Calculated properties

At the PBEsol ΔSCF on r2SCAN+rVV10 geometries level, a C atom (in C6H18N3Si; bonded to 3 H and N; one of 6 alike) of the adsorbed product of the step O-H* + SiH(NMe2)3 → O-Si(NMe2)3* + H2 on α-cristobalite SiO2(101) with 4.9 single silanols per nm² (coverage 0.61 per nm²) (remark: its lab check passed, but had no case like this; the product may have lower forms) shows a C 1s core-electron binding energy (CEBE) from the adsorbate-free substrate's vacuum level on a scale anchored to one measured line of 291.12 eV.